DFT results

trigonal La<sub>2</sub>NiAgSn<sub>2</sub> intermetallic (space group P3m1, No. 156) by r²SCAN => density 7.44 g/cm³, energy above competing phases 52 meV/atom, cohesive energy 4.28 eV/atom, states at Fermi level 0.41 per eV per atom
cubic Cs<sub>2</sub>ScGaCl<sub>6</sub> (cesium scandium gallium chloride) (space group Fm-3m, No. 225) by the Bethe-Salpeter equation (on r2SCAN's bands) => binding energy of the lowest singlet exciton by the Bethe-Salpeter equation 0.641 eV, height of the lowest singlet exciton above the lowest triplet 198.8 meV